Simulation summary

We ran PBEsol on CaSc4B4ON2 in P-3m1 and found that its net magnetic moment μ is 0.00 μ_B/atom.
We ran r2SCANh on PtSbAs in Pca21, orthorhombic and found that its net magnetic moment μ is 0.00 μ_B/atom.
When CaInF3 in R-3c, rhombohedral is calculated with r2SCAN, the net magnetic moment μ is 0.00 μ_B/atom.
We ran r2SCAN+rVV10 on orthorhombic GeS in Pnma, orthorhombic and found that its net magnetic moment μ is 0.00 μ_B/atom.
We ran r2SCAN on CaTmS2 in Fd-3m, cubic (remark: 4f moments left out) and found that its net magnetic moment μ is 0.00 μ_B/atom.
When NaBaMgGaS4 in I-4, tetragonal is calculated with r2SCAN, the net magnetic moment μ is 0.00 μ_B/atom.
We ran r2SCAN on B3O2F5 in P21/c and found that its net magnetic moment μ is 0.00 μ_B/atom.
When KMo3Te3 in P63/m, hexagonal is calculated with r2SCAN+rVV10, the net magnetic moment μ is 0.00 μ_B/atom.
When rock-salt ScN in Fm-3m, cubic is calculated with r2SCAN, the net magnetic moment μ is 0.00 μ_B/atom.
We ran r2SCAN on ThAl4C4 in I4/m, tetragonal and found that its net magnetic moment μ is 0.00 μ_B/atom.
When TmCuO3 in Pnma is calculated with r2SCAN+U+rVV10 (remark: 4f moments left out), the net magnetic moment μ is 0.00 μ_B/atom.
When CsNaIn2Te4 in P4/mcc is calculated with r2SCAN+rVV10, the net magnetic moment μ is 0.00 μ_B/atom.